crystal  space group  case  theory  result  measured
rutile HfO2  P42/mnm  temperature: 300, grain: 20  HSE06  lattice thermal conductivity along the most conductive direction at 300 K from the Boltzmann transport equation with HSE06 36.36 W/m-K; average isotopically pure lattice thermal conductivity at 300 K (BTE, HSE06) 27.95 W/m-K; τ_4ph⁻¹/τ_tot⁻¹ for heat-carrying phonons at T = 300 K (HSE06, Boltzmann equation) 5.0 %; phonon mean free path at 50% cumulative lattice thermal conductivity at 300 K (BTE, HSE06) 59.2 nm; a-axis lattice thermal conductivity at 300 K (BTE, HSE06) 23.48 W/m-K; κL along b at 300 K (BTE, HSE06) 23.48 W/m-K  HfO2 (phase not stated): thermal conductivity 1.73 W/(m K) (ceramic, density 9.0 g/cm3)
rhombohedral Sb  R-3m  -  r2SCAN+rVV10  net magnetic moment μ 0.00 Bohr magnetons per atom  -